DFT results

When H at the coincidence interface of Ir(111) with bcc Ta(110) (most stable site, one solute atom per 0.77 nm², matched at 6:5 surface cells, rotated by 19.5°, Ta strained by 0.8% and -1.3%) is calculated with DFT (r2SCAN) (remark: an idealized interface, with no sites tried inside the Ta), the closest H-Ta separation at the solute atom is 1.92 Å, the Bader charge of the hydrogen solute is -0.72 e and the volume of the Voronoi polyhedron around the H solute is 10.4 Å^3.